First-principles data

| Compound | Case | Functional | Remark | Result |
|---|---|---|---|---|
| perovskite GdScO3 | (001) film at +3% biaxial strain, space group Cc, pseudocubic axes a ≤ b | LDA | not checked against measurements | mean Sc polar displacement ⟨ua⟩ 0.144 Å; average Sc polar off-centering along b 0.144 Å; average polar shift of Sc in the c direction 0.119 Å; ionic polarization calculated from formal charges 64.3 μC/cm² |
| perovskite phase of BiScO3 | stress-free, space group R3c, pseudocubic axes a ≤ b ≤ c | PBEsol | not checked against measurements | mean Sc polar displacement ⟨ua⟩ 0.159 Å; average Sc polar off-centering along b 0.159 Å; average polar shift of Sc in the c direction 0.159 Å |